Simulation summary

Cs$_{3}$Ac$_{2}$NpSe$_{6}$ (C2/m) by r2SCAN+rVV10 → Cs 5p orbital occupancy per atom 6.0, DOS-weighted average of E − E$_{VBM}$ over occupied Cs 5p states -9.03 eV, Ac 6d orbital occupancy per atom 1.8, Ac 5f orbital occupancy per atom 0.4, DOS-weighted average of E − E$_{VBM}$ over occupied Ac 5f states -2.13 eV, Np 6d orbital occupancy per atom 1.8
CsK$_{2}$PtO$_{2}$ (Pnnm) by r2SCAN+rVV10 → Cs-site V$_{zz}$ 16.6 ×10²¹ V/m², Cs-site field-gradient asymmetry parameter 0.24, Cs NQCC (absolute value) 1.38 MHz, highest nuclear quadrupole resonance frequency of cesium 0.293 MHz, K-site V$_{zz}$ 3.59 ×10²¹ V/m², K-site field-gradient asymmetry parameter 0.24
K3TiF6 (P-1) by r2SCAN+U shifted to the HSE06 gap → long-wavelength refractive index 1.43, clamped-ion dielectric permittivity ε(∞) 2.03, optical constant n at 589 nm 1.43, Δn (long-wavelength limit) 0.011, birefringence (λ = 589 nm) 0.012, V$_{d}$ 83
Y$_{2}$IrPtSi$_{4}$ (Amm2) by r²SCAN → real part ε$_{1}$ of the complex permittivity for 633 nm light -0.87, imaginary part of the dielectric function at 633 nm 13
AgTi(SO$_{4}$)$_{2}$ (C2/m) by r2SCAN+U → E$_{f}$ -1.78 eV per atom
RbPaSe$_{2}$S (P4/mmm) by r2SCAN+rVV10 shifted to the HSE06 gap → theoretical absorption onset relative to the band gap 0.06 eV, direct absorption onset at α = 10 μm⁻¹ 1.76 eV, α$_{direct}$ at λ = 589 nm 30 per μm, ideal solar cell efficiency for a 0.5 μm thick absorber with direct absorption only 28.6 %
BaSrTi$_{2}$OSe$_{2}$F$_{2}$ (I4mm) by HSE → theoretical energy band gap 0.47 eV
HfZrTa4 (F-43m) by r²SCAN → average Bader charge of Hf 1.22 e, average Bader charge of Zr 1.27 e, average Bader charge of Ta -0.62 e